Compound, Case, Functional, Remark, "d_H–C (newly formed bond, final state) [Å]"
diamond(110) otherwise covered with H, "reaction SiH3* → SiH2* + H* (decomposition of an adsorbed fragment; the group's H moves to a surface C atom that is bonded to its site) at two bonded surface atoms (C-SiH3 and bare C), 1.07 nm² cell", r2SCAN+rVV10, the reference surface relaxed to a lower form, 1.10